Calculations on KBaAu₂H₆ in C2/c, monoclinic with r²SCAN yield an interband imaginary permittivity ε″ at 0.5 eV of 22, an interband imaginary permittivity ε″ at 0.75 eV of 10, an interband imaginary permittivity ε″ at 1 eV of 6.7, an interband imaginary permittivity ε″ at 1.25 eV of 4.2, an interband imaginary permittivity ε″ at 1.5 eV of 3.1 and an interband imaginary permittivity ε″ at 2 eV of 1.8.